Simulation summary

AlNbO4 in P2/c (+2% biaxial strain in the (100) plane, other dimensions held) was studied in evGW0@r2SCAN, where its computed electronic band gap equals 5.12 eV. orthorhombic Ca4SeTe3 in Cmmm was studied in r2SCAN, where its computed electronic band gap equals 1.94 eV. Within HSE06, triclinic Bi2In2S5O in P1 (-0.75% biaxial strain in the (010) plane) is found to have a computed electronic band gap of 1.94 eV. Within M06-SX, cubic CuSn2 in Fm-3m is found to have a computed electronic band gap of 0.00 eV. Within r2SCANh, orthorhombic CdHgTe2 in Pmn2_1 is found to have a computed electronic band gap of 0.84 eV. monoclinic Ag2HgCl2Br2 in C2 was studied in PBEsol, where its computed electronic band gap equals 1.12 eV. monoclinic InGaAl2Sb2As2 in Cm was studied in HSE06, where its computed electronic band gap equals 0.00 eV. As4SOSe4 in Cm was studied in AK13, where its computed electronic band gap equals 1.29 eV. tetragonal Cu2InMnSe4 in I-42m was studied in HSE06, where its computed electronic band gap equals 0.00 eV. Within HSE06, rhombohedral Ga2Se2Te in R-3m (-0.5% biaxial strain in the (0001) plane) is found to have a computed electronic band gap of 0.00 eV. rhombohedral Ag6TeO6 in R-3 was studied in HSE06 (remark: doubtful: it relaxed to a cell whose proportions differ from the given one's by over 8%), where its computed electronic band gap equals 1.24 eV. cubic NH4Cl in P-43m was studied in HSE06, where its computed electronic band gap equals 6.54 eV.